DFT results

Compound & Symmetry & System & Method & Result \\
\hline
ordered Si₀.₅Sn₀.₅ & P6̄m2, No. 187 & -0.8% biaxial strain in the (0001) plane & MACE-MPA-0 (machine-learned potential) & ΔE vs. the undeformed cell 1.299 meV/atom; direction-averaged in-plane stress σ_ip (positive for tension) -0.952 GPa \\
Ba₂GaNbO₆ & Fm3̄m, No. 225 & +3% biaxial strain in the (111) plane & optB88-vdW & ΔE vs. the undeformed cell 24.17 meV/atom; direction-averaged in-plane stress σ_ip (positive for tension) 9.031 GPa \\
Sn₅GeSi₃C & Cm, No. 8 & -1.5% biaxial strain in the (001) plane & PET-OMat-S (machine-learned potential) & ΔE vs. the undeformed cell 3.607 meV/atom; direction-averaged in-plane stress σ_ip (positive for tension) -1.576 GPa \\
NaAg3ZrSe4 & P-43m & -2% biaxial strain in the (111) plane & DFT (r2SCAN) & ΔE vs. the undeformed cell 2.294 meV/atom; direction-averaged in-plane stress σ_ip (positive for tension) -0.647 GPa \\
2H-AgAlO₂ & - & +3.38% shear strain between [11-20] and [0001] & DFT (r2SCAN) & ΔE vs. the undeformed cell 0.740 meV/atom; shearing stress (τ) 0.618 GPa \\
InAlPAs & R3m, No. 160 & +1% biaxial strain in the (0001) plane, other dimensions held & MS2 & ΔE vs. the undeformed cell 2.632 meV/atom; direction-averaged in-plane stress σ_ip (positive for tension) 1.721 GPa \\
β-TaNO & P2₁/c, No. 14 & +1% biaxial strain in the (001) plane & DFT-PBEsol & ΔE vs. the undeformed cell 3.572 meV/atom; direction-averaged in-plane stress σ_ip (positive for tension) 5.313 GPa \\
SnSi₆C & Pm, No. 6 & -1.5% biaxial strain in the (100) plane & SOGGA & ΔE vs. the undeformed cell 6.063 meV/atom; direction-averaged in-plane stress σ_ip (positive for tension) -3.613 GPa \\